Au₃Ca₂Ga₄In (P4̄m2) by r²SCAN+D3(BJ)-ATM -> density of states within about 0.4 eV of the Fermi level 0.394 states/eV per atom
B₃C₅U₄ (Pmm2) by PBEsol -> density of states within about 0.4 eV of the Fermi level 1.082 states/eV per atom
Cu₆Zn (R3̄) by r²SCAN -> density of states within about 0.4 eV of the Fermi level 0.289 states/eV per atom
Cu₂Pd₉Zn (P4/mmm), neutral H at an interstitial site, 48-atom cell by PBEsol -> density of states within about 0.4 eV of the Fermi level 0.883 states/eV per atom
AlIn₂Sb₃ (Pmmn), neutral F at an interstitial site, 24-atom cell by HSE12s -> density of states within about 0.4 eV of the Fermi level 0.286 states/eV per atom
SrMgAlSn2 (I-4m2), Sb substituting for Sn, 1 in 10 by HSE06 -> density of states within about 0.4 eV of the Fermi level 0.287 states/eV per atom
Cu3Au-type Ir₃V, Ir-site Mn, 1 in 24 by r²SCAN -> density of states within about 0.4 eV of the Fermi level 0.601 states/eV per atom, spin polarisation near the Fermi level -14.95 %, net spin moment of the cell 1.989 μB, largest spin moment on one atom 3.217 μB
Ag₂Mg₄Pd (R3̄m) by TPSS -> density of states within about 0.4 eV of the Fermi level 0.330 states/eV per atom
PtRh₂Ru (I4/mmm) by HISS -> density of states within about 0.4 eV of the Fermi level 0.773 states/eV per atom
α-O₄Sr₂V (I4/mmm), vanadium-site Mg, 1 in 5 by PBEsol -> density of states within about 0.4 eV of the Fermi level 0.298 states/eV per atom, spin polarisation near the Fermi level 31.43 %, net spin moment of the cell 1.197 μB, largest spin moment on one atom 0.231 μB
AgGa₆ (P4/mmm) by LDA -> density of states within about 0.4 eV of the Fermi level 0.363 states/eV per atom
InLa₂MgN (P4/mmm), neutral Mg vacancy, 30-atom cell by rev-vdW-DF2 -> density of states within about 0.4 eV of the Fermi level 0.541 states/eV per atom
GeIrTi (P6̄m2), Ge-site Sb, 1 in 12 by PBEsol -> density of states within about 0.4 eV of the Fermi level 0.626 states/eV per atom
Ge₂La₂Mg (P4/mbm), neutral La interstitial, 30-atom cell by MS2 -> density of states within about 0.4 eV of the Fermi level 0.434 states/eV per atom
P₄Se₃Y₈ (C2/m), neutral P vacancy (site 3 of 3), 30-atom cell by PBEsol -> density of states within about 0.4 eV of the Fermi level 0.424 states/eV per atom
Cu₈Rh (I4/mmm), Cu-site Pt (next to 10 Cu and 2 Rh), 1 in 24 by HSE06 -> density of states within about 0.4 eV of the Fermi level 0.313 states/eV per atom